First-principles data

| compound | symmetry | theory | Hill shear modulus [GPa] | modulus of elasticity (Hill average) [GPa] | elastic stiffness constant C$_{11}$ [GPa] | elastic stiffness constant C$_{12}$ [GPa] | elastic stiffness constant C$_{13}$ [GPa] | elastic stiffness constant C$_{33}$ [GPa] |
|---|---|---|---|---|---|---|---|---|
| K$_{2}$BaW$_{2}$O$_{8}$ | R-3m | PBEsol | 13.55 | 36.30 | 51.36 | 25.31 | 26.98 | 86.27 |